Simulation summary

interstitial H near the interface of monoclinic HfO2(001) on amorphous SiO2 (0.9 Å into the amorphous SiO2 from interface 1, bonded to 1 O at charge +1, bonded to 1 Si at charge -1) was studied in HISS (remark: one site in one model; the H stays a proton, with its electrons on the stack's own atoms; the same calculation in HSE06 missed its lab check), where its effective correlation energy U_eff at charge state 0 equals -3.36 eV.

Within PBEsol, an Al_In center in indium phosphide (neutral) is found to have an onsite force constant Φ_ii of the aluminum atom along any direction of 9.3 eV/Å².

Within PBE0-D3(BJ)/SMD//B3LYP-D4, the aqueous cleavage of the Si-O bond of Si(OH)2-O in the ring Si(OH)2O(Si(OH)2O)2 (a cluster model of strained SiO2) by water (helped by H3PO4) (3 further explicit waters, etchant at 1 mol/L, associative path) (remark: this method missed its lab check) is found to have an activation free energy at 25 °C (largest rise from the reactants or any earlier minimum) of 64.3 kJ mol⁻¹ and a log10(k_Eyring/s⁻¹) per bond at 25 °C with 1 mol/L etchant of 1.5.

Within transition-state theory with Eckart tunneling on CCSD(T)//ωB97X-D3(BJ), the gas-phase abstraction SiHCl3 + CH3 → SiCl3 + CH4 (remark: this method's rates of abstraction were about tenfold off measurements) is found to have a log10 of the bimolecular rate constant in cm³/(molecule·s) at 100 °C (high-pressure limit) of -16.4, a log10 of the bimolecular rate constant in cm³/(molecule·s) at 200 °C (high-pressure limit) of -15.6, a log10 of the bimolecular rate constant in cm³/(molecule·s) at 300 °C (high-pressure limit) of -15.0 and a log10 of the bimolecular rate constant in cm³/(molecule·s) at 400 °C (high-pressure limit) of -14.6.

the gas-phase dissociation SnBr → Sn + Br was studied in B2GP-PLYP-D3(BJ)//ωB97X-D3(BJ) (remark: not checked against measurements; an atom's spin-orbit lowering may be too small), where its ΔE_diss(0 K) equals 3.38 eV.

The etch step (*Si)2SiF2 → the surface without it + SiF2(g) (SiF2 leaving; once the site has reacted with 1 F2) on (2×1) Si(100) with F on every dimer atom, one each (1.18 nm² cell) was studied in rev-vdW-DF2//r2SCAN+rVV10 (remark: not checked against measurements), where its ΔE to the adsorbed final state, prior to desorption equals 2.23 eV.

the gas-phase ion-pair formation e⁻ + SiMe2(OMe)2 → SiMe2(OMe)⁺ + OCH3⁻ + e⁻ was studied in CCSD(T)//ωB97X-D3(BJ) (remark: not checked against measurements), where its 0 K thermochemical threshold energy equals 9.73 eV.

Titanium impurity atoms dissolved in ditantalum nitride (P-31m) (rich limits set by the pure elements or spontaneous vacancies, ignoring other compounds) was studied in r2SCAN (remark: not checked against measurements; a lower, disordered structure isn't counted; this route is in doubt), where its Ta-rich equilibrium activation enthalpy of interstitial diffusion, with its most stable site as the zero of energy equals 8.86 eV and its N-rich equilibrium activation enthalpy of interstitial diffusion, with its most stable site as the zero of energy equals 10.41 eV.

an additional copper atom in the amorphous GeSe2 matrix (Fermi level at mid-gap) was studied in DD-PBE0 on r2SCAN geometries (remark: not checked against measurements; a learned potential made the glass; no lower charge was tried; the guest binds to a flaw of the glass in some cells), where its equilibrium charge state equals -1 e.

The reaction Hf(NMe2)4 → C8H23HfN4* + H* (by C-H scission; Hf(NMe2)4 = tetrakis(dimethylamido)hafnium) at a full inhibitor layer of pivalic acid (bound by tBuCOOH → C5H9O2* + ½ H2; 3.4 per nm²) on bare copper(111) (1.48 nm² cell) was studied in r2SCAN+rVV10 (remark: not checked against measurements; a product has no bond to the surface, and might desorb; the inhibitors move aside, over an unknown barrier), where its final-state energy with products adsorbed, relative to reactants at infinite separation equals 0.49 eV.

Within r2SCAN-D4//ωB97X-D3(BJ), the gas-phase dissociative electron attachment e⁻ + GaCpCl2 → GaCl2⁻ + Cp (remark: not checked against measurements) is found to have a 0 K thermochemical threshold energy of -0.44 eV.

an isolated neutral Se–Pd atom pair (lowest electronic state found, relative to the separate atoms) was studied in scalar-relativistic r2SCAN (remark: not checked against measurements), where its interaction energy ΔE_int at 0.8 Å equals 453.4 eV, its interaction energy ΔE_int at 0.9 Å equals 282.9 eV, its interaction energy ΔE_int at 1 Å equals 174.2 eV, its interaction energy ΔE_int at 1.1 Å equals 106.5 eV, its interaction energy ΔE_int at 1.2 Å equals 64.96 eV and its interaction energy ΔE_int at 1.3 Å equals 39.28 eV.

Ni(CO)2* → Ni(CO)* + CO* on Al/Ni-terminated NiAl(110) was studied in r2SCAN+rVV10//rev-vdW-DF2 (remark: this method puts whole depositions too far uphill), where its reaction energy for separately adsorbed reactants and products equals 0.39 eV.

Within rev-vdW-DF2, the (101) surface of HfSi (Pnma) (outer planes as cut: Hf/HfSi/Si/Si at depths of 0.0/1.1/1.5/2.3 Å, axes: 6.9 × 3.8 × 5.2 Å) (remark: not checked against measurements) is found to have a specific surface energy of 2.59 J m-2.

AlCl3 adsorbed on fluorinated bixbyite Y2O3(111), with 3.1 bridging F per nm² (coverage 0.52 per nm², intact) was studied in r2SCAN+rVV10 (remark: not checked against measurements; counts from the monomer, though the vapour can be largely dimers), where its adsorption energy, defined as E(adsorbate/surface) − E(surface) − E(free adsorbate) equals -3.61 eV.

The etch step (*O)2SiF2 + COF2(g) → (*O)SiF3 + *OCOF (COF2 breaking the Si-O back bond) on low-quartz SiO2 (0001) surface capped with F at 9.7 atoms per nm² (1.44 nm² cell) was studied in HSE06-D3(BJ)//r2SCAN+rVV10 with a ωB97M-V cluster correction (remark: not checked against measurements), where its reactant adsorption energy (negative if bound) equals -0.22 eV and its energy of reaction (infinitely separated reactants to product) equals 0.66 eV.